First-principles data

Calculations on Ba1 Ca2 Sn1 in Cmcm (biaxially strained by +1.6% in the (001) plane, cell otherwise fixed) with DFT-HSE06 yield a calculated energy gap of 0.00 eV.